Simulation summary

Q: What does r²SCAN give for glassy Co36Fe44Nb20 (remark: a learned potential made the glass)?
A: The density is 8.377 g/cm³, the mean coordination is 12.6, the mean bond length is 2.635 Å and the formation energy is 0.0879 eV/atom.

Task: estimate the r²SCAN result for glassy Co71P11Ta18 (remark: a learned potential made the glass).
Answer: density 10.74 g/cm³, mean coordination 12.3, mean bond length 2.573 Å and formation energy -0.0836 eV/atom